DFT results

m-HfO2, lanthanum replacing hafnium adjacent to lutetium replacing hafnium (La_Hf–Lu_Hf) | HSE (remark: the host may rearrange around La_Hf–Lu_Hf(0)) | metastable (−1/0) acceptor level above the valence band: 1.27 eV | metastable (−1/0) acceptor level below the conduction band: 4.42 eV
monoclinic ZrO2, nitrogen replacing oxygen adjacent to nitrogen replacing oxygen (N_O–N_O) | HSE | metastable (0/+1) donor level above the valence band: 2.92 eV | metastable (0/+1) donor level below the conduction band: 2.29 eV | metastable (−1/0) acceptor level above the valence band: 3.25 eV | metastable (−1/0) acceptor level below the conduction band: 1.96 eV | metastable (−2/−1) double acceptor level above the valence band: 1.82 eV | metastable (−2/−1) double acceptor level below the conduction band: 3.39 eV